DFT results

Formula, Case, Method, Remark, Result
CH2NCH2 adsorbed on N/Ti-terminated TiN(100), -, rev-vdW-DF2, -, minimum bond length from adsorbed-species carbon to surface titanium 2.33 angstrom; minimum bond length from adsorbed-species nitrogen to surface titanium 2.29 angstrom; longest C–H bond in the adsorbed species 1.10 angstrom; longest C–N bond in the adsorbed species 1.42 angstrom
HfCp(NMe2)3 adsorbed on bare Ti(0001), "molecular adsorption, coverage 0.84 nm⁻²", rev-vdW-DF2, "the program warned about an electronic state; at best metastable, as a reacted form is lower in r2SCAN+rVV10", "min. d(C–Ti), adsorbate C to surface Ti 2.09 angstrom"
"C2H6* on TiSi2(131) (C54 phase, Si/Ti termination, cell with a < b < c)", -, rev-vdW-DF2, -, minimum bond length from adsorbed-species carbon to surface titanium 2.58 angstrom; minimum bond length from adsorbed-species hydrogen to surface titanium 2.15 angstrom; longest C–H bond in the adsorbed species 1.12 angstrom; carbon–carbon bond length in the adsorbate 1.52 angstrom
CHCHCHCHCHC adsorbate on γ-phase TiAl(110) with Al termination, -, rev-vdW-DF2, -, minimum bond length from adsorbed-species carbon to surface titanium 2.06 angstrom; minimum bond length from adsorbed-species carbon to surface aluminum 2.09 angstrom; largest C-C bond length inside the adsorbate 1.56 angstrom